Ca2 Nb2 O7 in Fd-3m was studied in DFT-r2SCAN, where its mean Bader basin volume (Ca) equals 12.2 Å³, its mean Bader basin volume (Nb) equals 8.7 Å³ and its mean Bader basin volume (O) equals 14.3 Å³.
ordered Sn0.75Ge0.25Se in Pmn2_1 was studied in r2SCAN+rVV10, where its mean Bader basin volume (Sn) equals 23.6 Å³, its mean Bader basin volume (Ge) equals 20.8 Å³ and its mean Bader basin volume (Se) equals 29.8 Å³.
Ge1 Pd2 Sm1 in Pnma was studied in DFT-r2SCAN, where its mean Bader basin volume (Sm) equals 18.1 Å³, its mean Bader basin volume (Pd) equals 20.1 Å³ and its mean Bader basin volume (Ge) equals 16.7 Å³.
Ca1 La1 Sn1 in I4/mmm was studied in DFT-r2SCAN, where its mean Bader basin volume (Ca) equals 17.2 Å³, its mean Bader basin volume (La) equals 28.7 Å³ and its mean Bader basin volume (Sn) equals 50.5 Å³.
Sb1 Sc5 Sn2 in I4/mcm was studied in DFT-r2SCAN, where its mean Bader basin volume (Sc) equals 14.6 Å³, its mean Bader basin volume (Sn) equals 35.2 Å³ and its mean Bader basin volume (Sb) equals 41.1 Å³.
C2 Mg1 Sc4 Se1 in P-6m2 was studied in DFT-r2SCAN, where its mean Bader basin volume (Sc) equals 11.6 Å³, its mean Bader basin volume (Mg) equals 34.9 Å³, its mean Bader basin volume (C) equals 19.1 Å³ and its mean Bader basin volume (Se) equals 25.4 Å³.
Ca1 Cd1 O6 Si2 in P-1 was studied in DFT-r2SCAN, where its mean Bader basin volume (Ca) equals 12.0 Å³, its mean Bader basin volume (Cd) equals 15.0 Å³, its mean Bader basin volume (Si) equals 2.8 Å³ and its mean Bader basin volume (O) equals 16.2 Å³.
Within r2SCAN+U, Ruddlesden-Popper Sr3Fe2O6 is found to have a mean Bader basin volume (Sr) of 16.2 Å³, a mean Bader basin volume (Fe) of 8.9 Å³ and a mean Bader basin volume (O) of 14.3 Å³.
Within r2SCAN+rVV10, Ag1 Cs2 I6 La1 in P-3m1 is found to have a mean Bader basin volume (Cs) of 43.4 Å³, a mean Bader basin volume (Ag) of 20.4 Å³, a mean Bader basin volume (La) of 22.0 Å³ and a mean Bader basin volume (I) of 51.2 Å³.
Within DFT-r2SCAN, La2 Mg1 Ni4 Si3 in P-4m2 is found to have a mean Bader basin volume (La) of 20.5 Å³, a mean Bader basin volume (Mg) of 6.0 Å³, a mean Bader basin volume (Ni) of 16.6 Å³ and a mean Bader basin volume (Si) of 17.8 Å³.
CaNiRh2B in P4/mmm was studied in DFT-r2SCAN, where its mean Bader basin volume (Ca) equals 11.4 Å³, its mean Bader basin volume (Ni) equals 13.5 Å³, its mean Bader basin volume (Rh) equals 18.5 Å³ and its mean Bader basin volume (B) equals 7.3 Å³.
ScMnPd6 in P4/mmm was studied in DFT-r2SCAN, where its mean Bader basin volume (Sc) equals 9.8 Å³, its mean Bader basin volume (Mn) equals 11.0 Å³ and its mean Bader basin volume (Pd) equals 16.9 Å³.
Within DFT-r2SCAN, Ac3 Al4 Si6 in P-3m1 is found to have a mean Bader basin volume (Ac) of 26.5 Å³, a mean Bader basin volume (Al) of 9.2 Å³ and a mean Bader basin volume (Si) of 30.8 Å³.
Within DFT-r2SCAN, Co5 La1 Si3 in Cmcm is found to have a mean Bader basin volume (La) of 20.5 Å³, a mean Bader basin volume (Co) of 12.8 Å³ and a mean Bader basin volume (Si) of 13.9 Å³.
Cu1 In1 Sc1 in P-6m2 was studied in DFT-r2SCAN, where its mean Bader basin volume (Sc) equals 12.3 Å³, its mean Bader basin volume (Cu) equals 19.4 Å³ and its mean Bader basin volume (In) equals 25.2 Å³.
Rb1 Te6 Tl3 U2 in C2/m was studied in r2SCAN+rVV10, where its mean Bader basin volume (Rb) equals 28.0 Å³, its mean Bader basin volume (Tl) equals 33.8 Å³, its mean Bader basin volume (U) equals 23.6 Å³ and its mean Bader basin volume (Te) equals 44.7 Å³.
Within DFT-r2SCAN, Ge2 Ho1 Mn2 in I4/mmm is found to have a mean Bader basin volume (Ho) of 17.0 Å³, a mean Bader basin volume (Mn) of 13.9 Å³ and a mean Bader basin volume (Ge) of 22.2 Å³.
NbFeIrGa in F-43m was studied in DFT-r2SCAN, where its mean Bader basin volume (Nb) equals 12.7 Å³, its mean Bader basin volume (Fe) equals 12.2 Å³, its mean Bader basin volume (Ir) equals 20.5 Å³ and its mean Bader basin volume (Ga) equals 12.4 Å³.
Cu1 Y2 Zn2 in Immm was studied in DFT-r2SCAN, where its mean Bader basin volume (Y) equals 18.0 Å³, its mean Bader basin volume (Cu) equals 21.9 Å³ and its mean Bader basin volume (Zn) equals 21.9 Å³.
Cs2NiPd3F12 in C2/m was studied in r2SCAN+U, where its mean Bader basin volume (Cs) equals 39.2 Å³, its mean Bader basin volume (Ni) equals 8.7 Å³, its mean Bader basin volume (Pd) equals 13.1 Å³ and its mean Bader basin volume (F) equals 14.6 Å³.
Within r2SCAN+rVV10, Bi1 In1 Sn2 in Pmmn is found to have a mean Bader basin volume (In) of 25.0 Å³, a mean Bader basin volume (Sn) of 27.8 Å³ and a mean Bader basin volume (Bi) of 31.9 Å³.
C14H4S12 in P-1 was studied in r2SCAN+rVV10, where its mean Bader basin volume (C) equals 10.0 Å³, its mean Bader basin volume (H) equals 5.6 Å³ and its mean Bader basin volume (S) equals 24.0 Å³.
Within r2SCAN+rVV10, La6Pt2Se3S in C2/m is found to have a mean Bader basin volume (La) of 22.7 Å³, a mean Bader basin volume (Pt) of 34.3 Å³, a mean Bader basin volume (Se) of 33.2 Å³ and a mean Bader basin volume (S) of 29.2 Å³.
Cl2 Fe2 O5 Sr3 in I4/mmm was studied in r2SCAN+U, where its mean Bader basin volume (Sr) equals 16.4 Å³, its mean Bader basin volume (Fe) equals 8.0 Å³, its mean Bader basin volume (O) equals 13.2 Å³ and its mean Bader basin volume (Cl) equals 27.7 Å³.
Within DFT-r2SCAN, Ba7 Ge9 In4 in Fmm2 is found to have a mean Bader basin volume (Ba) of 30.4 Å³, a mean Bader basin volume (In) of 29.1 Å³ and a mean Bader basin volume (Ge) of 32.9 Å³.
Within r2SCAN+rVV10, Sn3As2S6 in P-3 is found to have a mean Bader basin volume (Sn) of 22.6 Å³, a mean Bader basin volume (As) of 20.1 Å³ and a mean Bader basin volume (S) of 27.7 Å³.
Al1 V3 in P4/mmm was studied in DFT-r2SCAN, where its mean Bader basin volume (V) equals 13.6 Å³ and its mean Bader basin volume (Al) equals 16.0 Å³.
Ta2Cr4Zn3C3 in C2/c was studied in DFT-r2SCAN, where its mean Bader basin volume (Ta) equals 14.4 Å³, its mean Bader basin volume (Cr) equals 9.7 Å³, its mean Bader basin volume (Zn) equals 15.0 Å³ and its mean Bader basin volume (C) equals 9.9 Å³.
Within DFT-r2SCAN, Co3 Ga1 Sm3 in Cmcm is found to have a mean Bader basin volume (Sm) of 20.7 Å³, a mean Bader basin volume (Co) of 19.2 Å³ and a mean Bader basin volume (Ga) of 20.9 Å³.
Within DFT-r2SCAN, Al1 La3 Zn2 in P-3m1 is found to have a mean Bader basin volume (La) of 25.8 Å³, a mean Bader basin volume (Zn) of 26.7 Å³ and a mean Bader basin volume (Al) of 31.0 Å³.
Within DFT-r2SCAN, Fe7 P4 in P-6m2 is found to have a mean Bader basin volume (Fe) of 10.0 Å³ and a mean Bader basin volume (P) of 14.3 Å³.
Within DFT-r2SCAN, Cu3 S1 Se3 Ta1 in R3m is found to have a mean Bader basin volume (Cu) of 14.8 Å³, a mean Bader basin volume (Ta) of 13.9 Å³, a mean Bader basin volume (Se) of 30.8 Å³ and a mean Bader basin volume (S) of 27.2 Å³.